{"formula": "non-crystalline In-Zn oxide of metal composition In:Zn = 1:2", "case": "O atom (bonded to 2 In and 2 Zn; 3.56 Å from the defect) at an O vacancy holding two H (charge 0; as two H on metals; the missing O was bonded to 1 In and 3 Zn; nearest metals Zn at 1.9 Å, Zn at 2.0 Å, In at 2.1 Å, Zn at 2.7 Å and Zn at 2.9 Å)", "xc": "r2SCAN", "remark": "such values missed their lab check; a learned potential made the glass", "¹⁷O quadrupolar coupling constant C_Q [MHz]": -2.30, "electric-field-gradient (EFG) asymmetry η": 0.41}
{"formula": "amorphous In-Ga-Zn oxide (In:Ga:Zn = 4:1:1)", "case": "O atom (bonded to 4 In; 3.30 Å from the defect) at an O vacancy holding one H (charge -1; as H on metal; the missing O was bonded to 4 In; nearest metals In at 1.9 Å, In at 1.9 Å, In at 2.2 Å, In at 2.7 Å and In at 3.9 Å)", "xc": "HSE06 on r²SCAN geometries", "remark": "such values missed their lab check; a learned potential made the glass; it may ionize in a larger cell; metals trap two of the electrons, and in HSE06 such forms are almost never as stable as charge +1", "¹⁷O quadrupolar coupling constant C_Q [MHz]": 2.45}